When Ta2RuN3 [P-6] is calculated with DFT (PBEsol), the density of electronic states g(E) within roughly 0.2 eV on either side of the Fermi level is 0.639 states/eV per atom. We ran DFT (LDA) on Fe2UP2 [P4/nmm, tetragonal] and found that its density of electronic states g(E) within roughly 0.2 eV on either side of the Fermi level is 1.179 states/eV per atom and its highest spin magnetic moment among all atomic sites is 0.001 μ_B. We ran DFT (LDA) on PtCoMnMg [F-43m, cubic] (at the lattice parameters of MgMnRhPt) and found that its density of electronic states g(E) within roughly 0.2 eV on either side of the Fermi level is 0.604 states/eV per atom, its average Fermi velocity is 2.157 10⁵ m/s, its degree of spin polarisation around EF is 23.28 % and its highest spin magnetic moment among all atomic sites is 3.033 μ_B. When InIrY [C2/m, monoclinic] is calculated with hybrid DFT (HSE06), the density of electronic states g(E) within roughly 0.2 eV on either side of the Fermi level is 0.328 states/eV per atom, the Hill shear modulus is 36.72 GPa, the isotropic Young's modulus in the Voigt–Reuss–Hill (VRH) scheme is 96.76 GPa, the polycrystalline Poisson's ratio ν (Hill average) is 0.318, the longitudinal acoustic velocity (polycrystalline average) is 3.718 km/s and the shear sound speed (polycrystalline) is 1.922 km/s.